First-principles data

alpha-quartz GeO2 (space group P3121), F on O's site next to Y on Ge's site, charge +1, spin 1/2, about C1 symmetry, nucleus: Ge with 4 O at 1.73 to 1.80 Å, 1.8 Å from the atom with the most spin by DFT-HSE06 → ⁷³Ge quadrupolar coupling constant -19.6 MHz, η<sub>Q</sub> 0.73, spin density integrated over the atom's Voronoi cell -0.008 electrons, s-orbital spin population in the atom's PAW sphere -0.007 electrons, atomic p spin population ρ<sub>p</sub> (PAW sphere) -0.014 electrons, N<sub>d</sub>↑ − N<sub>d</sub>↓ in the atom's PAW sphere 0.006 electrons